Computed values

Compound  System  Method  Remark  Total gallium spin population [electrons]  Total hafnium spin population [electrons]  Total oxygen spin population [electrons]
monoclinic Ga₂O₃  Hf substitutional on Ga complexed with a Ga vacancy defect, q = -1, S = 1/2, at the Ga site with 4 O neighbors (avg. 1.84 Å) and the Ga site with 4 O neighbors (avg. 1.84 Å), approximately Cs symmetry  DD-PBE0 on HSE06 geometries  this charge is never the stable one  -0.02  0.00  1.02